First-principles data

The (0 0 1) face of monoclinic YSc2In3Se6 (C2/m, No. 12) (terminated by half a layer of In, with 3 Se beneath) was studied in r2SCAN+rVV10, where its tensile surface stress averaged over directions equals 0.3 N/m.
The (1 1 2) face of tetragonal YPt2B2C (I4/mmm, No. 139) (B-terminated, with YPt2C beneath) was studied in r2SCAN meta-GGA, where its tensile surface stress averaged over directions equals 2.0 N/m.
The (1 0 0) face of orthorhombic W3O7(PO4) (P2_12_12_1, No. 19) (terminated by 4 O (out of 6 O), with 2 O (out of 6 O) and O beneath) was studied in r2SCAN meta-GGA, where its tensile surface stress averaged over directions equals 0.1 N/m.
Within r2SCAN meta-GGA, the (0 0 1) face of tetragonal YScSb (P4/nmm, No. 129) (Y-terminated, with Sb beneath) is found to have a tensile surface stress averaged over directions of 0.4 N/m.
Within r2SCAN meta-GGA, the (1 0 0) face of triclinic CuZrF6 (P-1, No. 2) (terminated by half a layer of Cu, with F beneath) is found to have a tensile surface stress averaged over directions of -0.1 N/m.
Within r2SCAN meta-GGA, the (1 1 -2) face of monoclinic Ni2Pt (C2/m, No. 12) (Ni2Pt-terminated, with Ni2Pt beneath) is found to have a tensile surface stress averaged over directions of 2.3 N/m.
The (20-1) surface of Sn3Se4 (C2/m) (ending in Se over Sn) was studied in r2SCAN+rVV10, where its tensile surface stress averaged over directions equals 0.1 N/m.
Within r2SCAN meta-GGA, the (1 0 1) face of tetragonal LuNi2Si2 (I4/mmm, No. 139) (terminated by half a layer of Lu, with Ni beneath) is found to have a tensile surface stress averaged over directions of 0.6 N/m.
Within r2SCAN meta-GGA, the (0 0 1) face of monoclinic SrP2 (P2_1/c, No. 14) (terminated by half a layer of Sr, with P beneath) is found to have a tensile surface stress averaged over directions of 0.8 N/m.
Within r2SCAN+rVV10, the (0 1 0) face of triclinic SbOF3 (P-1, No. 2) (terminated by 2 F, with Sb beneath) is found to have a tensile surface stress averaged over directions of 0.3 N/m.
Within r2SCAN meta-GGA, the (11-20) face of trigonal Mg2Pd3Cu (P-3m1, No. 164) (Mg2Pd3Cu-terminated, with Mg2Pd3Cu beneath) is found to have a tensile surface stress averaged over directions of 1.6 N/m.
Within r2SCAN meta-GGA, the (1 0 1) face of tetragonal Hg2Cd (I4/mmm, No. 139) (Hg-terminated, with Cd beneath) is found to have a tensile surface stress averaged over directions of 0.4 N/m.
The (2 0 1) face of monoclinic AgCu3F6 (C2/m, No. 12) (terminated by 3 F, with AgCu3 beneath) was studied in r2SCAN meta-GGA, where its tensile surface stress averaged over directions equals 0.7 N/m.
The (0 0 1) face of monoclinic ZrTi4N (C2/c, No. 15) (terminated by half a layer of Zr, with Ti beneath) was studied in r2SCAN meta-GGA, where its tensile surface stress averaged over directions equals 1.6 N/m.
Within r2SCAN meta-GGA, the (1 1 1) face of β-ZrSi (Si-terminated, with Zr beneath) is found to have a tensile surface stress averaged over directions of 1.7 N/m.
Within r2SCAN meta-GGA, the (0 1 0) face of orthorhombic Mn3Si (Pmmn, No. 59) (terminated by half a layer of Mn, with MnSi beneath) is found to have a tensile surface stress averaged over directions of 1.1 N/m.
Within r2SCAN meta-GGA, the (121) surface of ScAu4 (I4/m) (ending in ScAu4 over ScAu4) is found to have a tensile surface stress averaged over directions of 2.7 N/m.
Within r2SCAN meta-GGA, the (100) surface of Co3Ge4 (C2/m) (ending in half a plane of Co over Ge) is found to have a tensile surface stress averaged over directions of 1.7 N/m.
Within r2SCAN meta-GGA, the (1 0 0) face of orthorhombic AuSn (Pnma, No. 62) (Sn-terminated, with Au beneath) is found to have a tensile surface stress averaged over directions of 0.7 N/m.
Within r2SCAN meta-GGA, the (1 1 0) face of cubic TaNi4Pd (F-43m, No. 216) (terminated by half a layer of Ni, with TaNi2Pd beneath) is found to have a tensile surface stress averaged over directions of 2.1 N/m.
The (0 0 1) face of tetragonal DyCoC (P4_2/mmc, No. 131) (terminated by half a layer of Dy, with CoC beneath) was studied in r2SCAN meta-GGA, where its tensile surface stress averaged over directions equals 0.9 N/m.
The (1 0 0) face of orthorhombic Ca2Si (Ca-terminated, with Ca and 2 Si beneath) was studied in r2SCAN meta-GGA, where its tensile surface stress averaged over directions equals 1.1 N/m.
The (100) surface of Ti3Te (I-4) (ending in Ti over Te) was studied in r2SCAN meta-GGA, where its tensile surface stress averaged over directions equals -0.4 N/m.
The (1 0 1) face of tetragonal CaNiSiN (P4/nmm, No. 129) (Ca-terminated, with Ni beneath) was studied in r2SCAN meta-GGA, where its tensile surface stress averaged over directions equals -0.1 N/m.